First-principles data

At the ωB97M-V//r2SCAN+rVV10 level, the etch step (*Si)2(*SiH)Si(OH) + HBr(g) → (*Si)(*SiH)SiBr(OH) + *SiH (HBr breaking the Si-Si back bond) on OH/H-terminated Si(100)-(2×1), one OH and one H per dimer, with the OH groups all on one side of the row (1.18 nm² slab cell) (remark: not checked against measurements) shows an adsorption energy before reaction (negative if bound) of -0.39 eV and a ΔE_rxn (separated reactants → product) of -0.68 eV.

At the r2SCAN+rVV10 level, the reaction O-HfCl3* + MeOH → O-HfCl2(OMe)* + HCl (co-reactant's ligand exchange; following O-H* + HfCl4 → O-HfCl3* + HCl; the grafted Hf is bonded to one O and one OH of the surface) on α-cristobalite SiO2(101) with 4.9 single silanols per nm² (1.63 nm² cell) (remark: not checked against measurements) shows an adsorption energy before reaction (negative if bound) of -1.19 eV, a reaction energy ΔE, separated reactants → separated products of 0.15 eV, a ΔE_rxn from the separated reactants to the separated products, at the most favourable site found of 0.03 eV, a ΔE_rxn from the separated reactants to the adsorbed products, prior to desorption of -0.23 eV and an energy of desorption of the gaseous product of 0.38 eV.